Simulation summary

Calculations on an O atom (neighbours Ga at 1.79 Å (which has 4 O), In at 2.05 Å (5 O), Zn at 2.09 Å (5 O)) in amorphous InGaZnO4 (defect-free, quenched sample 1, 1 eV broadening, energy scale calibrated to ZnO's measured peak) with r2SCAN with half a core hole (remark: such values missed their lab check; a learned potential made the glass) yield an E_onset (O K-edge, σ = 0.25 Mb) of 531.50 eV, a center of gravity of the O K-edge absorption from 528 to 548 eV of 538.88 eV, an O K-edge XAS peak position (1st of 3 peaks) of 534.3 eV, an E_peak (O K-edge XAS, 2nd of 3 peaks) of 541.1 eV and a position of the 3rd of 3 oxygen K-edge X-ray absorption peaks of 545.4 eV.